DFT results

compound	case	theory	remark	quadrupole coupling C_Q of ¹⁷O [MHz]
InGaZnO4 in the amorphous phase	O atom (bonded to 1 In, 1 Ga and 2 Zn at 1.88 to 2.18 Å), defect-free, quenched sample 3	r²SCAN with semicore states	such values missed their lab check; a learned potential made the glass	-3.25